- CuAl2-type iron digermanide, dilute Ni solute: DFT-r2SCAN enthalpy of solution of Ni -0.10 eV, dissolution energy of nickel at saturation 0.43 eV, ΔV_rel(Ni) -0.3 Å³